First-principles data

| Compound | Symmetry | Case | Theory | Result |
|---|---|---|---|---|
| MgHfRhGa | F-43m | - | vdW-DF2 | D(E) averaged from about 0.2 eV below to about 0.2 eV above E$_F$ 0.568 states/eV per atom; average v$_F$ 5.006 10⁵ m/s |
| MgBeZn$_2$Te$_4$ | #160 | -0.8% isotropic strain within the (10$\bar{1}$0) plane | r2SCAN meta-GGA | volume per atom 28.0 Å³/atom |
| hexagonal InGaO3 | P63/mmc | -2.25% uniaxial strain along [11-20], other dimensions held | DFT (PBEsol) | static dielectric constant 12.3 |
| Pt4Pd6LiAg | I4/mmm | - | r²SCAN+rVV10 | D(E) averaged from about 0.4 eV below to about 0.4 eV above E$_F$ 1.193 states/eV per atom |